Computed values

crystal; symmetry; system; functional; remark; result
cubic CdMg₃Te₄; P4̄3m, #215; Bi_Mg center, ordered alloy, at the chemical-potential limit that minimizes the defect formation energy, μ_Bi = 0 eV and μ_Mg = -1.61 eV referenced to the elements; r2SCAN+rVV10 with HSE06 band edges; not checked against measurements; formation energy ΔE_f with the Fermi level at the center of the bandgap 1.02 eV
amorphous In-Ga oxide (In:Ga = 1:2); -; "O atom (bonded to 1 In and 2 Ga; 2.40 Å from the defect) at interstitial H (charge +1; as a hydroxyl; nearest metals Ga at 2.5 Å, In at 2.6 Å, Ga at 2.6 Å, In at 2.7 Å and In at 2.9 Å)"; HSE06 on r2SCAN geometries; "such values missed their lab check; a learned potential made the glass"; ¹⁷O quadrupolar coupling constant C_Q 4.59 MHz
tetragonal Al₃Ta; I4/mmm, #139; D022 structure, uniaxial tension along [001] at a constant hydrostatic tension of 2 GPa, all other stress components relaxed, stress and strain measured from the hydrostatic state; r2SCAN meta-GGA; "not checked against measurements; approximate; only a few wavevectors were tested"; "ideal strength (true stress, limited by phonon instability) 27.3 GPa; tensile ε_eng at instability onset 14.9 %"
bare, unpassivated (110) In₀.₅Ga₀.₅As; -; O atom (bonded to Ru, and to 2 In of the surface) of intact adsorbed RuO4, adsorption density 0.69 nm⁻²; r2SCAN on r2SCAN+rVV10 geometries; "the alloy is an ordered stand-in; a bond of the surface opens; less sure, as electrons probably drifted into a level that the hole pulls down"; "Bader atomic charge q(O) in the core-hole final state, hole charge counted -0.73 e; increase in the adsorbate's Bader electron population with the core hole (an overestimate of the charge transfer) 0.64"
wurtzite GaN; P6₃mc, #186; Na_Ga center, charge state 0, Cs symmetry, close to C3v; r2SCAN meta-GGA; -; "⟨d(Na–N)⟩ over 4 N neighbors of the defect Na 2.206 Å; total magnetic moment (spin contribution) 2 Bohr magnetons"
a shorted capacitor of wurtzite AlN (0001) between O-ended IrO2(101) electrodes; -; 8 cation planes thick, rutile IrO2 strained to fit the film, single domain, polarized from bottom to top, with one N vacancy in the outermost layer at the top interface, one per 50 Å², neutral cell, planes counted from the interface that the polarization points away from; r2SCAN+rVV10; "not checked against measurements; an electrode reconstructed"; "mean QTAIM charge of the cations in cation plane 1 2.42 e; mean QTAIM charge of the cations in cation plane 2 2.40 e; mean QTAIM charge of the cations in cation plane 3 2.40 e; mean QTAIM charge of the cations in cation plane 4 2.40 e; mean QTAIM charge of the cations in cation plane 5 2.40 e; mean QTAIM charge of the cations in cation plane 6 2.40 e"
(2×2)-O_hcp/Ru(0001) at θ_O = 0.25; -; "surface Ru atom (bonded to 9 Ru, and to Zn of the adsorbate; 1.2 Å below the adsorbate-free surface's top heavy atom) beside reacted ZnEt2 (split into C2H5Zn (on Ru) and C2H5 (on Ru)), adsorption density 0.57 nm⁻²"; r2SCAN on r2SCAN+rVV10 geometries; other products may be lower; "ground-state q_Bader(Ru) -0.07 e; Bader atomic charge q(Ru) in the core-hole final state, hole charge counted -0.35 e"
zircon (ZrSiO₄); -; Bᵢ center; G0W0@r2SCAN + r2SCAN relaxation energies; "a lower state may be missing; a charge may not be stable; the host's gap may be too narrow; not converged with the cell's size; not checked against measurements"; "double acceptor level (-1/-2) above E_v 6.20 eV; triple acceptor level (-2/-3) above E_v 5.93 eV"
bare β-Ga2O3(010); -; "Si atom (in Cl4Si2; bonded to 2 Cl and Si, and to O of the surface; Si-Cl 2.05 to 2.09 Å, Si-Si 2.36 Å, Si-surface O 1.64 Å) of reacted Si2Cl6 (split into Cl4Si2 (on O) and 2 × Cl (on Ga)), coverage 0.73 per nm²"; r2SCAN+rVV10; "the surface is metastable, as it has a lower form; other products may be lower"; height h above the top non-H atom of the adsorbate-free slab 2.0 Å
a free-standing (0001) film of 7 cation layers cut from wurtzite (P63mc) AlN; -; 2×2 cell, with 3 × (OH⁻ added on the positive face and H⁺ added on the negative face), doped with 1 Y for Al per 33 Å² cell, dopants in the outermost cation layer at the polarization's positive face; r2SCAN+rVV10; "not checked against measurements; includes a lasting rearrangement of the host; sensitive to the arrangement of H; the k-mesh can miss a band edge"; "ionization potential of the positively poled surface 5.27 eV; IP on the negative side of the polarization 3.53 eV; P+ surface electron affinity 2.53 eV; EA (negative polar face) 0.79 eV; calculated bandgap energy (counting any surface states) 2.74 eV"
bare Ta(110) slab; -; "surface Ta atom (bonded to H and 10 Ta, and to Si of the adsorbate; 0.1 Å above the adsorbate-free surface's top heavy atom) beside the adsorbed product of the step SiH4 → SiH3* + H*, adsorption density 0.81 nm⁻²"; r2SCAN ΔSCF on r2SCAN+rVV10 geometries; "its lab check passed, but had no case like this; the product may have lower forms"; "binding energy of the Ta 4f7/2 photoemission line (zero at the Fermi level, calibrated using one measured line) 21.87 eV; Ta 4f7/2 BE shift from the substrate signal 0.30 eV; Ta 4f7/2 XPS shift due to initial-state effects, measured from the substrate's own peak 0.36 eV; ΔBE_final(Ta 4f7/2) vs. substrate peak -0.06 eV"
bare Pt(111) slab; -; "surface Pt atom (bonded to H and 9 Pt; level with the adsorbate-free surface's top heavy atom; one of 3 alike) beside the adsorbed product of the step GeH4 → GeH3* + H*, adsorption density 0.94 nm⁻²"; PBEsol ΔSCF on r2SCAN+rVV10 geometries; "its lab check passed, but had no case like this; the program warned about the relaxation's electronic state; the product may have lower forms"; "binding energy of the Pt 4f7/2 photoemission line (zero at the Fermi level, calibrated using one measured line) 70.83 eV; Pt 4f7/2 BE shift from the substrate signal -0.23 eV"
hydroxylated monoclinic HfO₂(1̄11) slab carrying 2.3 bridging and 2.3 terminal OH groups per square nanometer; -; "band of the skeletal bend at S bonded to C and three O (mixed with the bend of OH bonded to two Hf; the higher in wavenumber of 2 such; 4 modes per cell) at the reacting site after the step OH* + MeSO3H → O3SMe* + H2O, simulation cell of 1.3 nm²"; rev-vdW-DF2; "not checked against measurements; the product may have lower forms"; out-of-plane IR intensity per cell 48 km/mol
cubic AlOs; Pm3̄m, #221; vacancy-assisted Fe migration, occupying the Al lattice site, associated with a missing Al atom; RPBE on r2SCAN geometries; "not checked against measurements; in the lowest pair an atom of Os has filled the Al vacancy and left its own site empty"; solute–vacancy binding energy (positive = attractive) 0.02 eV
single Rh adatom on Rh(111) with 1/4 ML of adsorbed S; -; -; GGA-PBEsol; the added element's arrangement is assumed; "closest S separation at the energetically most favourable adsorption site 2.35 Å; height above the topmost atom of the clean surface at the most stable adsorption site 0.38 Å; Bader partial charge at the energetically preferred site 0.17 e; abs(m_s) of the adatom from Hirshfeld partitioning, lowest-energy adsorption site 0.00 Bohr magnetons"
amorphous Si3N4 with 4.3 NH2 and 4.3 NH per nm²; -; reaction N-H* + InMe3 → N-InMe2* + CH4 (first ligand exchange), 1.16 nm² cell; r2SCAN+rVV10; "its edge-sharing tetrahedra may be unusually reactive; one patch of a glass that a learned potential made"; newly formed In–N bond distance in the final state 2.12 Å
In-Ga-Zn oxide (amorphous, 2:1:3 metal atomic ratio); -; O atom (bonded to 2 In and 2 Zn at 1.92 to 2.28 Å), sample 3, generated by quenching, no defect introduced; r2SCAN meta-GGA; "such values missed their lab check; a learned potential made the glass"; "¹⁷O quadrupolar coupling constant C_Q 1.69 MHz; quadrupolar asymmetry parameter η_Q 0.63"
amorphous In-Zn oxide (In:Zn = 1:3); -; O atom (neighbours Zn at 1.89 Å (which has 4 O), Zn at 1.93 Å (4 O), Zn at 2.09 Å (4 O), In at 2.11 Å (5 O)), defect-free, quenched sample 6; HSE06 ΔSCF on r2SCAN geometries; "not checked against measurements; a learned potential made the glass"; O 1s core-level binding energy shift relative to the O average in the defect-free film 0.00 eV
initially bare W(110), then modified (added O: 1.2 per nm²); -; recoil ejection of W from the surface, kick along the outward normal to the W atom, which has 10 W-W and 1 W-O bonds to the surface and lies 1.16 Å below the highest atom, 0.85 nm² cell at 0 K, one trajectory after a recoil of 11.45 eV; r2SCAN molecular dynamics; -; "pull-back force on W at 15.86 fs 4.13 eV/Å; pull-back force on W at 33.25 fs 2.73 eV/Å; pull-back force on W at 51.25 fs 3.31 eV/Å; pull-back force on W at 69.25 fs 3.45 eV/Å; pull-back force on W at 93.25 fs 2.24 eV/Å; pull-back force on W at 120.25 fs 3.08 eV/Å"
zinc-blende GaP; F4̄3m, #216; Mg_Ga–Cd_Ga pair, ground-state structure at each charge state q; DD-r2SCAN; not checked against measurements; "relaxation volume ΔV_rel of the 0 charge state 15.9 Å³; biaxial strain coefficient of the defect formation energy ((001) plane, tensile positive), lowest value over all orientations, charge state 0 -137 meV/%; maximum dE_f/dε over defect orientations for biaxial tensile strain in the (001) plane, charge state 0 -34 meV/%; rate of change of the formation energy with uniaxial-stress tensile strain along [110], q = 0, lowest value over orientations -95 meV/%; strain sensitivity of the defect formation energy under [110] uniaxial tensile stress, signed maximum over orientations (q = 0) 62 meV/%"
amorphous In-Ga oxide (In:Ga = 1:1); -; "O atom (bonded to 3 In and 1 Ga; 3.28 Å from the defect) at an O vacancy (charge +2; the missing O was bonded to 3 In and 1 Ga; nearest metals In at 2.4 Å, In at 2.4 Å, Ga at 2.5 Å, In at 2.6 Å and Ga at 3.1 Å)"; HSE06 on r2SCAN geometries; "such values missed their lab check; a learned potential made the glass; includes a lasting rearrangement of the glass"; ¹⁷O quadrupolar coupling constant C_Q -3.39 MHz
ligand redistribution MoO₂Cl₂(g) + BBr₃(g) → MoO₂BrCl(g) + BBr₂Cl(g); -; -; r2SCAN-D4//ωB97X-D3(BJ); not checked against measurements; singlet TS enthalpy at 298 K with respect to the isolated reactants (step 2 of 2) 24.9 kJ/mol
amorphous InGaZnO₄ with a surface OH density of 6.9 nm⁻²; -; "surface Ga atom (bonded to 3 O, and to N of the adsorbate; 1.1 Å below the adsorbate-free surface's top heavy atom) beside the adsorbed product of the step O-H* + O-Hf(NMe2)3* → (O)2Hf(NMe2)2* + HNMe2 (earlier: Hf(NMe2)4 binds at O-H and loses NMe2 as HNMe2), adsorption density 0.86 nm⁻²"; r2SCAN on r2SCAN+rVV10 geometries; "one small patch, and a learned potential made the glass; the surface is metastable, as it has a lower form; the product may have lower forms"; "ground-state q_Bader(Ga) 1.79 e; Bader atomic charge q(Ga) in the core-hole final state, hole charge counted 2.13 e"
ZB InP; -; Ga_P center, charge 0, spin 1, about C3v symmetry, nucleus: P with 4 In at 2.56 to 2.57 Å, 4.18 Å from the atom with the most spin, mean of 6 alike; DD-PBE0 on HSE06 geometries; the ground state is unsure; ∫(ρ↑ − ρ↓) dV over the atom's Voronoi cell 0.072 electrons
α-quartz GeO2; P3121; N on O's site next to Y on Ge's site, in its lowest form at each charge; DD-r2SCAN; "the pair may not be bound; the supercell may bias an open shell's anisotropy; not checked against measurements"; "biaxial strain coefficient of the formation energy ((001) plane, tensile strain positive) in charge state -1, Fermi energy at the valence-band maximum -88 meV/%; dE_f/dε for uniaxial stress ∥ [100] (ε > 0 in tension, q = -1, E_F = E_VBM, min. over orientations) -64 meV/%; maximum strain derivative of the defect formation energy over orientations, uniaxial tension along [100], charge state -1, Fermi level at the VBM 22 meV/%"
cubic Y2O3; Ia-3; Zr on Y's site next to interstitial O, in its lowest form at each charge; DD-r2SCAN; not checked against measurements; "min eig(P_ij), elastic dipole tensor, q = -1, E_F − E_VBM = 0 (positive for expansion) -2.5 eV; elastic dipole P_mid (intermediate eigenvalue, positive for outward expansion of the crystal), charge -1, E_F = VBM 0.8 eV; maximum eigenvalue of the elastic dipole tensor P_ij for q = -1 and E_F = E_VBM (positive = expansive) 3.2 eV"
Si–Si bond scission by aqueous OH⁻ in Si(OH)₃-Si(SiH₃)₂GeH₃ (SiGe cluster model); -; 1 M etchant, 3 more waters treated explicitly, associative channel; PBE0-D3(BJ)/SMD//B3LYP-D4; "this method missed its lab check; the change with temperature is unreliable"; per-bond log10 TST rate (rate in s⁻¹) for 1 M etchant at T = 80 °C 3.2
BeTe; F-43m; cleavage on the (100) plane, cut between atomic planes 1.42 Å apart, with Be outermost on one side and Te on the other; r2SCAN meta-GGA; -; "rigid-body separation energy E_sep at a crack opening of 0.15 Å 0.057 J/m^2; rigid-body separation energy E_sep at a crack opening of 0.3 Å 0.214 J/m^2; rigid-body separation energy E_sep at a crack opening of 0.45 Å 0.447 J/m^2; rigid-body separation energy E_sep at a crack opening of 0.6 Å 0.734 J/m^2; rigid-body separation energy E_sep at a crack opening of 0.8 Å 1.169 J/m^2; rigid-body separation energy E_sep at a crack opening of 0.95 Å 1.514 J/m^2"
N replacing O near the interface of an amorphous SiO₂ layer on amorphous InGaZnO₄; -; 3.0 Å from interface 1 on the amorphous InGaZnO₄ side; HSE06 hybrid DFT; "one site in one model; one charge is only metastable; the glass itself may hold the carrier; includes a wider rearrangement of the stack; an unsure charge correction; its depth differs with its charge; this method missed its lab check"; ε(+4/+3) − E_VBM, a-InGaZnO₄ 2.63 eV
bare Ir(111) slab; -; "O atom (bonded to C; O-C 1.14 Å; one of 2 alike) of intact adsorbed dicobalt hexacarbonyl tert-butylacetylene, adsorption density 0.63 nm⁻²"; PBEsol ΔSCF on r2SCAN+rVV10 geometries; "not checked against measurements; partly dissociated, with a bond stretched by over 18%; at best metastable, as a reacted form is lower; a charge-transfer final state, so the main line may lie higher"; ΔE_B(O 1s) + Φ(adsorbate-free surface), relative to gaseous Co2(CO)6(HC≡CtBu), O bonded to C -1.57 eV
P6₃mc phase of AlN with 1.39% of its nitrogen atoms replaced by tellurium (6.7×10²⁰ cm⁻³); -; neutral dopant array, unrelaxed cell (undoped r2SCAN lattice), site symmetry m, SOC off; LAK on r2SCAN geometries; not checked against measurements; "calculated second-lowest majority-spin impurity band in the forbidden gap, mean energy relative to the valence band edge 4.03 eV; calculated lower edge of the second-lowest majority-spin in-gap impurity band relative to the valence band maximum 3.94 eV; calculated top of the second-lowest majority-spin impurity band in the gap above the valence band edge 4.06 eV; filling of the second-lowest spin-majority impurity band within the gap 100 %; Te projection of the second majority-spin impurity band up from the bottom of the gap 0.0 %; weight of the second-lowest majority-spin in-gap impurity band on the atoms neighboring Te 25 %"
m-ZrO₂; -; Ga_Zr–Al_Zr pair, charge -1, spin 1/2, about C1 symmetry, nucleus: Zr with 7 O at 2.05 to 2.35 Å, 4.89 Å from the atom with the most spin; r2SCAN on HSE06 geometries; "this charge is never the stable one; the isotropic part lacks core polarization; in a test radical the isotropic part was over 25% off the all-electron value"; ⁹¹Zr dipolar hyperfine term T (A∥ = a_iso + 2T) -0.44 MHz